Within DFT-r2SCAN, Ac2CrTeO8 (P-1) is found to have an electrons per atom (filled shells, Cr 3d) of 4.0, a band centre from the valence band top (filled shells, Cr 3d) of -3.11 eV, an electrons per atom (filled shells, Ac 6d) of 1.0, a band centre from the valence band top (filled shells, Ac 6d) of -3.46 eV, an electrons per atom (filled shells, Ac 5f) of 0.4 and a band centre from the valence band top (filled shells, Ac 5f) of -2.91 eV.
Mg8Pd2Ag (C2/m) was studied in DFT-r2SCAN, where its electrons per atom (filled shells, Pd 4d) equals 9.7, its band centre from the Fermi level (filled shells, Pd 4d) equals -3.27 eV, its electrons per atom (filled shells, Ag 4d) equals 9.9 and its band centre from the Fermi level (filled shells, Ag 4d) equals -5.29 eV.
NiIn3Sn (C2/m) was studied in DFT-r2SCAN, where its electrons per atom (filled shells, Ni 3d) equals 8.9, its band centre from the Fermi level (filled shells, Ni 3d) equals -1.90 eV, its electrons per atom (filled shells, In 5s) equals 1.2, its band centre from the Fermi level (filled shells, In 5s) equals -4.98 eV, its electrons per atom (filled shells, In 5p) equals 1.9 and its band centre from the Fermi level (filled shells, In 5p) equals -3.54 eV.
monoclinic SrVO(PO₄) (C2/c, No. 15) was studied in r²SCAN+U, where its electrons per atom (filled shells, V 3d) equals 3.2, its band centre from the valence band top (filled shells, V 3d) equals -2.96 eV, its electrons per atom (filled shells, P 3p) equals 1.0, its band centre from the valence band top (filled shells, P 3p) equals -8.20 eV, its electrons per atom (filled shells, O 2p) equals 5.1 and its band centre from the valence band top (filled shells, O 2p) equals -5.52 eV.